According to PBEsol on rescaled r2SCAN geometries, a freestanding 0.46 nm (100) film of Nb3Al (space group Pm-3n, no. 223) (3 atomic layers, both faces Al/Nb-terminated) (remark: functionals differ widely on its moments) has a Fermi-level DOS per atom of 1.36 states/(eV atom).
At the DFT (PBEsol) level, randomly placed Zn atoms on Al sites in CuAl2 (space group I4/mcm) (24.8 per 100 lattice sites, or 37% of the Al sites) shows a Fermi-level DOS per atom of 0.34 states/(eV atom).
At the DFT (PBEsol) level, Ti randomly substituted for Al in RhAl (space group Pm-3m, no. 221) (2.8 per 100 lattice sites, or 6% of the Al sites) shows a Fermi-level DOS per atom of 0.30 states/(eV atom).
At the PBEsol on rescaled r2SCAN geometries level, a freestanding [100]-oriented nanowire, 0.96 nm in diameter, of Mo3Si (space group Pm-3n, no. 223) (24 atoms per repeat, as Mo18Si6) shows a Fermi-level DOS per atom of 0.920 states/(eV atom).
According to LDA on PBEsol geometries, Mo randomly substituted for Ti in TiSi2 (space group Fddd, no. 70) (2.9 per 100 lattice sites, or 9% of the Ti sites) has a Fermi-level DOS per atom of 0.31 states/(eV atom).
At the r2SCAN meta-GGA level, a freestanding 0.65 nm (11-20) film of MoP (space group P-6m2, no. 187) (4 atomic layers, with 5.6 N atoms/nm² adsorbed in an ordered layer on the top face) (remark: magnetic here, unlike the bulk, perhaps spuriously; functionals differ widely on its moments) shows a density of states at the Fermi energy per conductor atom of 0.509 states/(eV atom).
According to PBEsol on rescaled r2SCAN geometries, a free-standing 0.81 nm diameter [100] nanowire of IrSi (space group Pnma) (20 atoms per repeat, as Ir10Si10) (remark: partly reconstructed from the ideal cut) has a broadened density of states at the Fermi level (EF in the band gap) of 0.305 states/(eV atom).
At the PBEsol on rescaled r2SCAN geometries level, a freestanding 0.71 nm (0001) film of WC (space group P-6m2, no. 187) (5 atomic layers, both faces W-terminated, with 6.8 F atoms/nm² adsorbed in an ordered layer on the top face) shows a density of states at the Fermi energy per conductor atom of 0.480 states/(eV atom).